Calculations on gaseous In(NMe2) (name: (dimethylamido)indium) with binary-encounter-Bethe (BEB) theory on Hartree-Fock orbitals with an ωB97M-V threshold (remark: this method missed its lab check) yield a maximum of the total ionization cross section σ_ion(E) for electron collisions of 12.9 Å².